compound	case	theory	remark	Si 2p3/2 core-level binding energy (CLBE, from the surface's pre-adsorption vacuum level, aligned to one measured peak) [eV]	Si 2p3/2 binding energy shift relative to the substrate peak [eV]
clean β-Si₃N₄(101̄0) slab	Si atom (bonded to 2 H and 2 Cl) of intact adsorbed SiH2Cl2, coverage 0.76 per nm²	HSE06 ΔSCF on r2SCAN+rVV10 geometries	its lab check passed, but had no case like this; at best metastable, as a reacted form is lower	108.60	1.16